DFT results

bare buckled-dimer Ge(100), p(2×2) cell, following iodine adsorption to 7.8 × 10¹⁴ cm⁻², cell area 1.28 nm²; HSE06//r2SCAN+rVV10 (remark: a rebuilt layer, which a real surface needn't reach; r2SCAN+rVV10 missed its lab check on level shifts); shift of the vacuum level from the unmodified surface, relative to the potential deep in the slab: 1.02 eV
0.9 HF/nm² adsorbed on hydroxylated monoclinic ZrO₂(001) with an initial bridging-OH coverage of 7.5 nm⁻², cell area 1.07 nm²; r2SCAN+rVV10; shift of the vacuum level from the unmodified surface, relative to the potential deep in the slab: 0.06 eV
initially adsorbate-free monoclinic WO₃(001) after uptake of 5.5 HCl per nm², cell area 1.08 nm²; r2SCAN+rVV10; shift of the vacuum level from the unmodified surface, relative to the potential deep in the slab: -0.09 eV
GaN(10-10), with one NH2 on each top Ga and one H on each top N, after adsorbing 1.0 HF per nm², 0.99 nm² cell; RPBE//r2SCAN+rVV10; shift of the vacuum level from the unmodified surface, relative to the potential deep in the slab: 0.28 eV